First-principles data

[r²SCAN+rVV10] clean Mo(110) surface, gain peak (mostly the symmetric stretch of H bonded to Mo and Si) in the infrared difference spectrum (after less before, reacting groups only, field normal to the surface, 20 cm-1 line width) of the step SiH3* → SiH2* + H* (earlier: SiH4 dissociates at its bond to H), slab model with a cell area of 1.1 nm² (remark: not checked against measurements; the product may have lower forms): gain in integrated IR intensity per cell, taken as that of one line of matching height = 8.9 km/mol
[r²SCAN+rVV10] SiO2(101) (α-cristobalite, 4.9 single silanols/nm²), gain peak (mostly the scissor of OH2 bonded to Y) in the infrared difference spectrum (after less before, reacting groups only, field normal to the surface, 20 cm-1 line width) of the step Y-O-H* + HfCl4 → Y-O-HfCl3* + HCl (earlier: YCp3 binds at O-H and loses Cp as CpH, then H2O replaces the grafted group's Cp with OH, releasing CpH (twice)), slab model with a cell area of 1.6 nm² (remark: not checked against measurements; one OH had gained or lost an atom beforehand, which the equation doesn't show; noisy force constants; the product may have lower forms): gain in integrated IR intensity per cell, taken as that of one line of matching height = 21 km/mol
[r²SCAN+rVV10] clean Si(111)-2×2 with adatoms, gain peak (mostly the symmetric Si-H stretch of SiH2 bonded to C and Si) in the infrared difference spectrum (after less before, reacting groups only, field normal to the surface, 20 cm-1 line width) of the step SiH3CH3(g) → SiH2CH3* + H* (at an adatom and the nearest rest atom (bare Si and bare Si)), 1.5 nm² cell (remark: not checked against measurements; the product may have lower forms): gain in integrated IR intensity per cell, taken as that of one line of matching height = 7.4 km/mol
[r²SCAN+rVV10] bare W(110), gain peak (mostly the N-H stretch of NH bonded to C and two W) in the infrared difference spectrum (after less before, reacting groups only, field normal to the surface, 20 cm-1 line width) of the step aniline → NHPh* + H* (aniline dissociates at a bond to H), 1.1 nm² cell (remark: not checked against measurements; the product may have lower forms): gain in integrated IR intensity per cell, taken as that of one line of matching height = 3.4 km/mol
[r²SCAN+rVV10] aminated monoclinic HfO2(001), with 3.8 bridging NH2 and 3.8 bridging OH per nm², gain peak (mostly the O-H stretch of hydrogen-bonded OH bonded to two Hf) in the infrared difference spectrum (after less before, reacting groups only, field normal to the surface, 20 cm-1 line width) of the step N-H* + MoO2Cl2 → N-MoO2Cl* + HCl, 1.1 nm² cell (remark: not checked against measurements; the product may have lower forms): gain in integrated IR intensity per cell, taken as that of one line of matching height = 1.6 km/mol
[r²SCAN+rVV10] Ge(100)-(2×1), with one SH and one H on each dimer, and every SH on the same side of the row, gain peak (mostly the antisymmetric C-H stretch of CH3 bonded to N; the higher in wavenumber of 2 such) in the infrared difference spectrum (after less before, reacting groups only, field normal to the surface, 20 cm-1 line width) of the step S-H* + Hf(NMe2)4 → S-Hf(NMe2)3* + HNMe2, 1.3 nm² cell (remark: not checked against measurements; the product may have lower forms): gain in integrated IR intensity per cell, taken as that of one line of matching height = 3.4 km/mol
[r²SCAN+rVV10] GaAs(110) slab with a single H adsorbed on every top-layer As and a single OH on every top-layer Ga, gain peak (mostly the O-H stretch of OH bonded to Ga) in the infrared difference spectrum (after less before, reacting groups only, field normal to the surface, 20 cm-1 line width) of the step O-H* + SiMe3(NMe2) → O-SiMe3* + HNMe2, slab model with a cell area of 1.4 nm² (remark: not checked against measurements; the product may have lower forms): gain in integrated IR intensity per cell, taken as that of one line of matching height = 5.1 km/mol